* N(CH₃)₃ on the (111) surface of nickel: rev-vdW-DF2 (remark: this method missed its lab check) binding energy to the surface (negative if bound) -1.11 eV, energy of formation from CH₄(g), NH₃(g) and H₂(g) 1.52 eV
* CoCp(CO)2 adsorbed on amorphous Si3N4 with 4.3 NH2 and 4.3 NH per nm², coverage 0.86 per nm², intact: HSE06-D3//r2SCAN+rVV10 (remark: not checked against measurements; one small patch, and a learned potential made the glass; the surface is metastable, as it has a lower form) ΔE_ads (negative means binding) -0.81 eV